Simulation summary

We ran ωB97M-V/SMD//B3LYP-D4 on Si-Si oxidation in SiH(OH)2-SiH3 (Si cluster model) by aqueous H2O2 + HCl (microsolvated by 3 additional waters, 1 M etchant with its components preassociated, oxidation via a stepwise route) (remark: this method missed its lab check) and found that its ΔE‡_elec(gas) contribution to ΔG‡ (25 °C) is 42.0 kJ mol⁻¹, its continuum solvation term of the activation Gibbs energy ΔG‡ at 25 °C is -4.0 kJ mol⁻¹, its ΔZPE term of the free-energy barrier ΔG‡ at 25 °C is 1.9 kJ mol⁻¹, its thermal enthalpy contribution to the Gibbs free energy of activation at 25 °C is -1.6 kJ mol⁻¹ and its −TΔS‡ at 25 °C is 55.1 kJ mol⁻¹.
When the aqueous oxidation of the Ge-Ge bond of Ge(OH)2-Ge on an edge of a ten-atom cage cut from germanium and capped with H, as on a (100) face (a cluster model of germanium) by H2O2 (3 extra explicit waters, c(etchant) = 1 mol/L, oxidation in one step) is calculated with ωB97M-V/SMD//B3LYP-D4 (remark: this method missed its lab check; ωB97M-V's barriers for Ge and SiGe are far above those from measured etch rates), the ΔE‡_elec(gas) contribution to ΔG‡ (25 °C) is -1.0 kJ mol⁻¹, the continuum solvation term of the activation Gibbs energy ΔG‡ at 25 °C is 73.8 kJ mol⁻¹, the ΔZPE term of the free-energy barrier ΔG‡ at 25 °C is -0.3 kJ mol⁻¹, the thermal enthalpy contribution to the Gibbs free energy of activation at 25 °C is -2.1 kJ mol⁻¹ and the −TΔS‡ at 25 °C is 60.6 kJ mol⁻¹.
We ran ωB97M-V/SMD//B3LYP-D4 on neutral Si–N bond hydrolysis in SiF3–NHSi(CH3)3 (SiCN cluster model) in water (extra explicit H2O: 3, medium: pure water, mechanism: associative) (remark: this method missed its lab check; rough, as its top isn't a saddle; ωB97M-V's Si-N barriers are far below those from measured etch rates) and found that its ΔE‡_elec(gas) contribution to ΔG‡ (25 °C) is -4.6 kJ mol⁻¹, its continuum solvation term of the activation Gibbs energy ΔG‡ at 25 °C is 49.7 kJ mol⁻¹, its ΔZPE term of the free-energy barrier ΔG‡ at 25 °C is -14.1 kJ mol⁻¹, its thermal enthalpy contribution to the Gibbs free energy of activation at 25 °C is 2.3 kJ mol⁻¹ and its −TΔS‡ at 25 °C is -5.5 kJ mol⁻¹.
We ran ωB97M-V/SMD//B3LYP-D4 on F⁻-induced Si–O bond scission of Si(OH)3-OH in water (1 further explicit water, etchant at 1 mol/L, associative path) (remark: this method missed its lab check; with so few waters the barrier may be far off) and found that its ΔE‡_elec(gas) contribution to ΔG‡ (25 °C) is 28.8 kJ mol⁻¹, its continuum solvation term of the activation Gibbs energy ΔG‡ at 25 °C is 27.1 kJ mol⁻¹, its ΔZPE term of the free-energy barrier ΔG‡ at 25 °C is -1.8 kJ mol⁻¹, its thermal enthalpy contribution to the Gibbs free energy of activation at 25 °C is -2.1 kJ mol⁻¹ and its −TΔS‡ at 25 °C is 5.1 kJ mol⁻¹.